{"compound": "monoclinic vanadium tin platinum selenide (VSn2PtSe8)", "space_group": "P2/m", "method": "r²SCAN+D3(BJ)", "density of states N(E) averaged over approximately EF ± 0.4 eV [states/eV per atom]": 0.416, "spin polarisation near the Fermi level [%]": 38.37, "largest atomic spin magnetic moment [Bohr magnetons]": 1.666}
{"compound": "monoclinic rhodium iridium telluride (RhIr2Te6)", "space_group": "C2/m", "system": "Bi_{Te} (next to 3 Ir), 4.17% Bi-doped", "method": "DFT (PBEsol)", "density of states N(E) averaged over approximately EF ± 0.4 eV [states/eV per atom]": 0.309}
{"compound": "NpOS", "space_group": "P4/nmm", "method": "DFT (PBEsol)", "remark": "doubtful", "density of states N(E) averaged over approximately EF ± 0.4 eV [states/eV per atom]": 1.718, "spin polarisation near the Fermi level [%]": 99.29}
{"compound": "tetragonal intermetallic Sc4RuCo", "space_group": "I422", "system": "neutral Sc_{Co}, 24 atoms/cell", "method": "DFT (PBEsol)", "density of states N(E) averaged over approximately EF ± 0.4 eV [states/eV per atom]": 1.109}